Simulation summary

V_Ga-Zn_Ga in gallium nitride (net spin 0 μB at charge 0 and 1 μB at charge -1, in a metastable form at charge -1) was studied in DFT-HSE06 (remark: the same atoms are lower as another defect; such barriers missed their lab check, and real ones can be far lower), where its ΔEb for electron capture, q = 0 (classical, from potential energy curves along the configuration coordinate) equals 0.01 eV, its Marcus electron-capture barrier, q = 0 equals 0.01 eV, its hole capture barrier Eb (classical, CCD, initial charge state q = -1) equals 0.45 eV and its hole capture barrier from Marcus theory (initial charge state -1) equals 0.28 eV. Within LAK on r2SCAN geometries, an O atom (bonded to 3 In; 3.82 Å from the defect) at interstitial H (charge -1; as H on metal; nearest metals In at 1.8 Å, In at 1.9 Å, In at 3.0 Å, In at 3.1 Å and In at 3.1 Å) in amorphous In-Ga mixed oxide with a molar In-to-Ga ratio of 3:1 (remark: such values missed their lab check; a learned potential made the glass; usually not the lowest form at this charge) is found to have a ¹⁷O C_Q of 4.11 MHz. A Ga atom (bonded to 4 O at 1.82 to 1.89 Å) in amorphous In-Ga-Zn oxide (In:Ga:Zn = 3:2:1) (defect-free, quenched sample 6) was studied in DFT-r2SCAN (remark: such values missed their lab check; a learned potential made the glass), where its ⁷¹Ga quadrupolar coupling constant C_Q equals 13.4 MHz and its EFG tensor asymmetry equals 0.62. Within LAK on r2SCAN geometries, an H atom (of a hydroxyl; nearest O at 0.974 and 1.72 Å; its O has In at 2.09 Å (which has 4 O), In at 2.35 Å (7 O), In at 2.53 Å (6 O)) at interstitial H (charge -1; as a hydroxyl; nearest metals Ga at 2.3 Å, In at 2.4 Å, In at 2.5 Å, In at 2.7 Å and In at 2.8 Å) in amorphous In-Ga oxide (In:Ga = 2:1) (remark: such values missed their lab check, which had only other elements; a learned potential made the glass; it may ionize in a larger cell; metals trap two of the electrons, and in HSE06 such forms are almost never as stable as charge +1) is found to have a ²H NMR quadrupolar coupling parameter C_Q of 0.254 MHz and an EFG tensor asymmetry of 0.06. Within DFT-HSE06, C on O's site next to Cl on O's site in alpha-Al2O3 (R-3c) (charge 0, spin 1/2, about C1 symmetry, nucleus: Cl with 4 Al at 2.15 to 2.28 Å, part of the defect, 2.62 Å from the atom with the most spin) (remark: the isotropic part lacks core polarization; in a test radical the isotropic part was over 25% off the all-electron value) is found to have a ³⁵Cl isotropic hyperfine coupling constant of 59.1 MHz and an anisotropic ³⁵Cl hyperfine parameter b (A∥ = a + 2b) of 7.11 MHz. Within LC-ωPBE-D3(BJ)/SMD//B3LYP-D4, aqueous Si–N bond cleavage in Si(NH2)(OH)2-NH2 (Si3N4 cluster model) by H2O with the assistance of NH3 (3 further explicit waters, etchant at 1 mol/L, associative path) (remark: this method missed its lab check; the change with temperature is unreliable; ωB97M-V's Si-N barriers are far below those from measured etch rates) is found to have a log10 of the Eyring rate constant per bond (s⁻¹) at 80 °C and 1 M etchant of 3.9. Within DFT-r2SCAN, an O vacancy with added 2 F near the interface of amorphous HfO2 on amorphous SiO2 (2.7 Å into the amorphous HfO2 from interface 1) (remark: one site in one model; shallow levels aren't counted; includes a wider rearrangement of the stack) is found to have a lowest-formation-energy charge state with the Fermi level at the valence band edge of amorphous HfO2 of 2 e and a stable defect charge for the Fermi level at the bottom of the conduction band of amorphous HfO2 of 0.00 e. the elementary step H2O2_ad → 2 OH_ad on Mo(110) with an O precoverage of 10.7 × 10¹⁴ atoms/cm² (1.12 nm² cell) was studied in r2SCAN+rVV10//rev-vdW-DF2 (remark: the same calculation in rev-vdW-DF2 missed its lab check on clean surfaces' barriers; the layer has a lower arrangement that the search missed; no saddle, as the path falls straight to the products; the top lies below the separated reactants or products), where its height of the proposed path's energy maximum above the individually adsorbed products equals 5.51 eV. The reaction O(g) → O(surface) on Ge(100)-(2×1):Cl (one Cl per dimer atom) with 18.8 O per nm² adsorbed (1.28 nm² cell) was studied in RPBE//r2SCAN+rVV10 (remark: r2SCAN+rVV10 missed its lab check on metals; a rebuilt layer, which a real surface needn't reach), where its mean differential reaction energy over the range from zero to this coverage equals -4.94 eV. The point defect S_i in trimolybdenum silicide (#223) (another low site, S next to 1 Si and 4 Mo, 1.33 Å from the nearest ideal Si site) was studied in DFT-r2SCAN, where its S LVM energy (lowest of 3 modes, fixed host) equals 29 meV, its S LVM energy (middle of 3 modes, fixed host) equals 51 meV and its energy of the highest of the three local vibrational modes of S in a frozen host lattice equals 67 meV. V_O-C_Si in alpha-quartz silica (net spin 1 μB at charge +1 and 0 μB at charge 0, in a metastable form at charge +1) was studied in DD-r2SCAN (remark: one charge is never the lowest (negative U); one vibration describes it poorly; from an extrapolated curve; such barriers missed their lab check, and real ones can be far lower), where its hole capture barrier Eb (classical, CCD, initial charge state q = 0) equals 0.33 eV. Within r2SCAN+rVV10, the band of the skeletal bend at C bonded to Co, Ir and O (mixed with the skeletal bend at Co bonded to six C and three Ir; skeletal bend at Ir bonded to C, Co and 9 Ir; the 2nd highest in wavenumber of 3 such; one mode per cell) at the reacting site after the step CoCp(CO)2 → Co(C5H5)(CO)* + CO* on clean Ir(111) (1.0 nm² cell) (remark: such values missed their lab check in r2SCAN+rVV10; the product may have lower forms) is found to have a harmonic wavenumber of 455 cm⁻¹ and a harmonic wavenumber ν̃ of the deuterated analogue (D instead of H) of 454 cm⁻¹. Within DFT-PBEsol, an isolated Ag atom adsorbed on the bare (10-10) facet of wurtzite ZnO (remark: the same calculation in r2SCAN+rVV10 missed its lab check on metal adatoms) is found to have an adsorption energy relative to the free atom (negative = bound) of -1.188 eV. The point defect Y_In in bixbyite indium oxide (C2-symmetric In site, charge +2, no free-carrier scattering, 1e20 defects/cm³) was studied in r2SCAN + T-matrix and Boltzmann transport (remark: this method missed its lab check on dopants that give free carriers), where its lattice thermal conductivity at 300 K with defect scattering from the mass difference only equals 13.3 W/m-K. the reaction Ru(cymene)(tmm)* → Ru(cyclo[C(C(CH3)2)CHCHC(CH3)CHCH])(tmm)* + H* on Ru(0001) precovered with 5.0 O per nm² (1.59 nm² cell, cymene: p-cymene, tmm: trimethylenemethane) was studied in rev-vdW-DF2 (remark: this method missed its lab check on clean surfaces' barriers), where its activation barrier relative to the adsorbed reactant equals 0.56 eV and its change in apparent activation energy relative to the clean surface, both measured from the gas phase equals 0.63 eV. A Cl atom (in Cl2HSi; bonded to Si, and to Cu of the surface) of reacted SiHCl3 (split into Cl2HSi (on Cu and O) and Cl (on Cu)) on bare, unpassivated (111) Cu2O (coverage 0.81 per nm²) was studied in PBEsol ΔSCF on r2SCAN+rVV10 geometries (remark: its lab check passed, but had no case like this; another termination may be more stable; the surface is metastable, as it has a lower form; includes a rearrangement of the slab; other products may be lower), where its binding energy Eb of the chlorine 2p3/2 level with respect to the vacuum level of the surface without adsorbates (calibrated to one measured line) equals 205.63 eV. A B atom (in B2H5; bonded to 3 H and B, and to O of the surface) of reacted B2H6 (split into B2H5 (on O) and H (on Ga)) on bare β-Ga2O3(010) (coverage 0.73 per nm²) was studied in HSE06 ΔSCF on r2SCAN+rVV10 geometries (remark: not checked against measurements; the surface is metastable, as it has a lower form; other products may be lower), where its B 1s BE shift (reference: B attached to B and 4 H in B2H6 vapor) equals 0.67 eV. Within HSE06 on r2SCAN+rVV10 geometries, planar-constrained hexagonal h-GaN with 8.33% of the cations replaced by Be and 8.33% by Zr (stress-free, one quasi-random Ga40Be4Zr4N48 cell) (remark: not checked against measurements) is found to have a ΔE_VBM with respect to the wurtzite phase (aligned at anion sites) of 0.52 eV and a ΔCBM vs. wurtzite, anion alignment of -0.05 eV. Within PBEsol on r2SCAN geometries, vacancy-mediated Pd diffusion in molybdenum phosphide (#187) (on P's site, paired with a vacancy of P) (remark: not checked against measurements; activation energies built on it missed their lab check) is found to have an in-plane migration barrier, (001) plane of 1.71 eV, an upper bound on the barrier to 3D long-range migration, Em of 4.09 eV and a peak energy of the highest impurity–vacancy exchange step, measured from the most strongly bound impurity–vacancy pair of 1.29 eV. In the lab, Co (Fm-3m) shows a mean surface energy of 1.95 J/m² (solid at melting point). The (335) surface of Co (Fm-3m) (unreconstructed, vicinal to (111)) was studied in r2SCAN+rVV10 on rescaled PBEsol geometries (remark: not checked against measurements), where its surface energy σ equals 2.95 J m-2. Within DFT-r2SCAN, an O atom (bonded to 4 Zn; to 1 Ga and 3 Zn without the defect; 2.96 Å from the defect) at interstitial H (charge -1; as H on metal; nearest metals Ga at 1.5 Å, Ga at 2.6 Å, Zn at 2.9 Å, Zn at 3.0 Å and Ga at 3.1 Å) in amorphous Ga-Zn oxide (Ga:Zn = 1:2) (remark: such values missed their lab check; a learned potential made the glass; usually not the lowest form at this charge; includes a lasting rearrangement of the glass) is found to have a ¹⁷O C_Q of 6.40 MHz and an EFG tensor asymmetry of 0.39. Within ωB97M-V/SMD//B3LYP-D4, GeH(GeH3)(OH)-GeH3 + HF + H3O⁺ in water, Ge-Ge bond cleavage (cluster model of germanium) (3 further explicit waters, etchant at 1 mol/L, its parts already together, associative path) (remark: this method missed its lab check; the change with temperature is unreliable; ωB97M-V's barriers for Ge and SiGe are far above those from measured etch rates) is found to have a ΔG‡ at 80 °C (maximum rise in G from the reactants or any prior minimum) of 149.2 kJ mol⁻¹ and a base-10 logarithm of the per-bond Eyring rate in s⁻¹ at 80 °C and a pre-associated etchant concentration of 1 mol L⁻¹ of -9.2. A vanadium atom occupying a Ga lattice site in CuAu-ordered Ga0.5Al0.5As (#115) (an ordered alloy) was studied in r2SCAN with HSE06 band edges (remark: such peaks were too low in GaN; this method missed its lab check on levels), where its PL band maximum ħω_max for radiative capture of a VBM hole in charge state -1 equals 1.44 eV. Within DFT-PBEsol, interstitial Ar in zinc-blende GaAs (F-43m) (in the lowest form on its migration path) (remark: the same calculation in r2SCAN missed its lab check) is found to have a one third of the trace of the isotropic elastic dipole tensor, Tr(P)/3, in the 0 charge state (positive if the defect expands the lattice) of 11.9 eV. Within LAK on r2SCAN geometries, a Ga atom (bonded to 4 O; 2.89 Å from the defect) at an O vacancy (charge +2; the missing O was bonded to 3 Ga; nearest metals Ga at 2.0 Å, Ga at 2.1 Å, Ga at 2.7 Å, Ga at 2.9 Å and Ga at 3.3 Å) in amorphous Ga-Zn oxide (Ga:Zn = 5:1) (remark: such values missed their lab check; a learned potential made the glass; includes a lasting rearrangement of the glass) is found to have a ⁷¹Ga quadrupolar coupling constant C_Q of 14.5 MHz. a single Zr adatom at a B step (with a triangular microfacet) of Pt(111) was studied in DFT-PBEsol (remark: the adatom is metastable, as it's lower once it enters or rearranges the surface), where its d(Pt)_min at the bottom of the step equals 2.57 Å, its QTAIM charge at the foot of the step equals 1.65 e and its unsigned Hirshfeld atomic spin moment at the foot of the step equals 0.00 μ_B. Within r2SCAN + Kubo-Greenwood on PBEsol geometries, a random distribution of Re on the Al sublattice of aluminum (#225) (2.9 per 100 lattice sites, atoms at rest, averaged over directions) is found to have a residual electrical resistivity of 20.3 micro-ohm cm and a ρ_res/c (c = defect concentration) of 7.0 μΩ cm per % of sites. trisilylamine adsorbed on Si(110), with one H on each top Si atom (coverage 0.80 per nm², intact) was studied in r2SCAN+rVV10, where its adsorbate charge state from Bader charge analysis (net charge, electron gain negative) equals 0.00 e and its shift in the local vacuum level above the surface upon adsorption equals 0.00 eV. Within r2SCAN-D4/SMD//B3LYP-D4, the attack of aqueous F⁻, accompanied by NH4⁺, on SiO2 (modeled by the Si(OSiH3)(OH)2-OH cluster) with rupture of the Si–O bond (3 further explicit waters, etchant at 1 mol/L, its parts already together, associative path) (remark: this method missed its lab check) is found to have a ΔG‡ at 25 °C (maximum rise in G from the reactants or any prior minimum) of 49.6 kJ mol⁻¹ and a base-10 logarithm of the per-bond Eyring rate in s⁻¹ at 25 °C and a pre-associated etchant concentration of 1 mol L⁻¹ of 4.1. Within transition-state theory on rev-vdW-DF2//r2SCAN+rVV10, the reaction NH3(g) → NH2* + H* (dissociative adsorption; NH2 goes to the Ga atom and H to the Sb atom) at two bonded surface atoms (bare Ga and bare Sb) on clean GaSb (110) facet (1.58 nm² cell) (remark: r2SCAN+rVV10 missed its lab check on barriers) is found to have a log10 r (r in s⁻¹ per free site), from the gas phase at 1 Torr and 400 °C of -3.6, a log10 r (r in s⁻¹ per free site), from the gas phase at 1 Torr and 550 °C of -2.3, a log10 r (r in s⁻¹ per free site), from the gas phase at 1 Torr and 700 °C of -1.4, a log k (base 10, s⁻¹) referenced to the adsorbed state, T = 400 °C of 0.0, a log k (base 10, s⁻¹) referenced to the adsorbed state, T = 550 °C of 2.5 and a log k (base 10, s⁻¹) referenced to the adsorbed state, T = 700 °C of 4.2. Within r2SCAN-D4/SMD//B3LYP-D4, aqueous-phase Si–H scission by NH2O⁻ in the Si(SiH3)2(OH)-H cluster model of Si (3 further explicit waters, etchant at 1 mol/L, associative path) (remark: this method missed its lab check) is found to have a ΔG‡ at 25 °C (maximum rise in G from the reactants or any prior minimum) of 46.6 kJ mol⁻¹ and a log10 of the Eyring rate constant per bond (s⁻¹) at 25 °C and 1 M etchant of 4.6. Within r2SCAN with HSE06 band edges, the point defect Pt_i in tungsten trioxide (#14) (remark: a lower state may be missing; spin-orbit coupling matters here, and is left out; less sure for a partly filled d or f shell; the host's gap is unsure) is found to have a (2+/4+) defect level above the top of the valence band of 2.07 eV and a (2+/4+) defect level below the bottom of the conduction band of 1.03 eV.